DFT results

r²SCAN with HSE06's shift predicts that amorphous Ge35S38Te27 (remark: a learned potential made the glass) has a RI at 1550 nm of 3.054.
r²SCAN with HSE06's shift predicts that amorphous arsenic-antimony-selenium-sulfur (15 at.% As, 35 at.% Sb, 45 at.% Se and 5 at.% S) (remark: a learned potential made the glass) has a RI at 1550 nm of 3.577.
r²SCAN with HSE06's shift gives amorphous germanium-silicon-tellurium-sulfur (5 at.% Ge, 5 at.% Si, 70 at.% Te and 20 at.% S) (remark: a learned potential made the glass) a RI at 1550 nm of 4.139.
r²SCAN with HSE06's shift gives a-As5SbTe4 (remark: a learned potential made the glass) a RI at 1550 nm of 4.621.
r²SCAN with HSE06's shift gives amorphous Ge5Te55Se40 (remark: a learned potential made the glass) a RI at 1550 nm of 4.133.
r²SCAN with HSE06's shift gives amorphous arsenic-tellurium-sulfur (16 at.% As, 50 at.% Te and 34 at.% S) (remark: a learned potential made the glass) a RI at 1550 nm of 4.043.
r²SCAN with HSE06's shift gives amorphous germanium-antimony-sulfur (18 at.% Ge, 26 at.% Sb and 56 at.% S) (remark: a learned potential made the glass) a RI at 1550 nm of 2.732.
r²SCAN with HSE06's shift predicts that amorphous antimony-selenium (49 at.% Sb and 51 at.% Se) (remark: a learned potential made the glass) has a RI at 1550 nm of 3.846.
r²SCAN with HSE06's shift gives amorphous germanium-antimony-tellurium-selenium (14 at.% Ge, 19 at.% Sb, 20 at.% Te and 47 at.% Se) (remark: a learned potential made the glass) a RI at 1550 nm of 3.199.
r²SCAN with HSE06's shift predicts that amorphous As27Si8Se65 (remark: a learned potential made the glass) has a RI at 1550 nm of 2.618.
r²SCAN with HSE06's shift predicts that amorphous arsenic-antimony-selenium (7 at.% As, 33 at.% Sb and 60 at.% Se) (remark: a learned potential made the glass) has a RI at 1550 nm of 3.212.
r²SCAN with HSE06's shift predicts that amorphous germanium-antimony-selenium-sulfur (10 at.% Ge, 25 at.% Sb, 55 at.% Se and 10 at.% S) (remark: a learned potential made the glass) has a RI at 1550 nm of 2.910.
r²SCAN with HSE06's shift predicts that a-As3Te5Se2 (remark: a learned potential made the glass) has a RI at 1550 nm of 4.100.
r²SCAN with HSE06's shift gives amorphous germanium-arsenic-antimony-tellurium (9 at.% Ge, 41 at.% As, 11 at.% Sb and 39 at.% Te) (remark: a learned potential made the glass) a RI at 1550 nm of 4.573.
r²SCAN with HSE06's shift predicts that amorphous As50Sn7Te43 (remark: a learned potential made the glass) has a RI at 1550 nm of 4.603.
r²SCAN with HSE06's shift predicts that amorphous phosphorus-tellurium-selenium (5 at.% P, 10 at.% Te and 85 at.% Se) (remark: a learned potential made the glass) has a RI at 1550 nm of 2.817.
r²SCAN with HSE06's shift gives amorphous antimony-selenium-sulfur (40 at.% Sb, 23 at.% Se and 37 at.% S) (remark: a learned potential made the glass) a RI at 1550 nm of 2.981.
r²SCAN with HSE06's shift predicts that amorphous arsenic-phosphorus-tellurium-sulfur (5 at.% As, 10 at.% P, 50 at.% Te and 35 at.% S) (remark: a learned potential made the glass) has a RI at 1550 nm of 3.830.
r²SCAN with HSE06's shift predicts that amorphous germanium-antimony-selenium (23 at.% Ge, 21 at.% Sb and 56 at.% Se) (remark: a learned potential made the glass) has a RI at 1550 nm of 3.221.
r²SCAN with HSE06's shift predicts that amorphous As33Ge30Te37 (remark: a learned potential made the glass) has a RI at 1550 nm of 4.483.
r²SCAN with HSE06's shift gives amorphous Sb31Ge7Se62 (remark: a learned potential made the glass) a RI at 1550 nm of 3.116.
r²SCAN with HSE06's shift predicts that amorphous gallium-silicon-selenium (30 at.% Ga, 15 at.% Si and 55 at.% Se) (remark: a learned potential made the glass) has a RI at 1550 nm of 2.624.
r²SCAN with HSE06's shift predicts that amorphous Ge43Si6Te27Se24 (remark: a learned potential made the glass) has a RI at 1550 nm of 3.947.
r²SCAN with HSE06's shift gives amorphous arsenic-antimony-tellurium-selenium (28 at.% As, 8 at.% Sb, 40 at.% Te and 24 at.% Se) (remark: a learned potential made the glass) a RI at 1550 nm of 3.907.